DFT results

Within HISS, nitrogen substituting for oxygen in amorphous indium gallium oxide with In:Ga = 1:1 (at an O site originally bonded to Ga at 1.89 Å, Ga at 1.92 Å, In at 2.16 Å, Ga at 2.20 Å) (remark: a learned potential made the glass; not checked against measurements, and a related check on crystals missed; a single hole may be bound too weakly; one site in one model) is found to have a transition level below conduction band (0/-1) of 1.38 eV and a transition level above valence band (0/-1) of 2.41 eV. Within DD-r2SCAN, the complex formed by a F-for-O substitution and an interstitial H atom in monoclinic HZO (HfZrO4) [Pc] (an ordered alloy, in its lowest form at each charge) (remark: not checked against measurements) is found to have a transition level above valence band (0/-2) of 5.52 eV, a pressure coefficient of the transition level's height above the valence band (0/-2) of 14 meV/GPa and a pressure coefficient of the transition level's depth below the conduction band (0/-2) of 0 meV/GPa.